{"formula": "niobium nitride Nb3N5", "sg": "Cmcm, #63", "xc": "r2SCAN", "mass density [g/cm³]": 5.635, "mean nearest-neighbor separation [angstrom]": 1.985, "unit-cell edge length a [angstrom]": 3.863, "lattice constant b [angstrom]": 10.31, "c [angstrom]": 10.32, "average bond length from Nb to its 6 closest atoms [angstrom]": 2.092}
{"formula": "Ag4Al4S5O3", "sg": "P1, #1", "xc": "HSE06", "mass density [g/cm³]": 4.220, "mean nearest-neighbor separation [angstrom]": 2.099, "unit-cell edge length a [angstrom]": 5.770, "lattice constant b [angstrom]": 6.605, "c [angstrom]": 7.724, "average bond length from O to its 2 closest atoms [angstrom]": 1.745}